Calculated properties

Calculations on the calcium carbide Ca₂C (Fm-3m) with optB86b-vdW yield an average volume per atom of 20.1 Å^3/atom.
Calculations on CoPt2Cu (P4/mmm) with PBEsol+SOC yield a calculated bandgap of 0.00 eV.
Calculations on AgCrRh₂ intermetallic (P4/mmm) with PET-OMat-S (machine-learned potential) (remark: without LO-TO splitting) yield a maximum zone-center phonon frequency (no LO-TO splitting) of 259 1/cm.
With HSE06 hybrid DFT, we obtain for the scandium hafnium nitride Sc₅HfN₆ (C2/m) (-1% uniaxial strain parallel to [100]) a N(E) within ~0.4 eV of E_F of 0.103 states/eV per atom.
With SevenNet-l3i5 (machine-learned potential), we obtain for Mo₄Mn₅CrCo₂ intermetallic (C2/m) an average volume per atom of 12.5 Å^3/atom.
Calculations on Fe₃CoPtNi intermetallic (P4mm) with EAM (force field) (remark: doubtful: it relaxed to a cell whose proportions differ from the given one's by over 8%) yield a lowest zone-center optical phonon frequency (negative if imaginary) of 108.2 1/cm.
Calculations on CeNF (R-3m) (on the lattice of ThNF) with HSE06 hybrid DFT yield a calculated lowest direct bandgap of 2.279 eV, a direction-averaged hole mass m_h (harmonic mean) of 1.284 m_0, a Voigt–Reuss–Hill shear modulus of 23.07 GPa, a VRH Young's modulus of 51.39 GPa, an elastic stiffness c11 of 119.4 GPa and an elastic stiffness c12 of 24.98 GPa.
With HSE06 hybrid DFT, we obtain for ordered HgPbS₀.₅Se₁.₅ (P3m1) a calculated bandgap of 0.90 eV.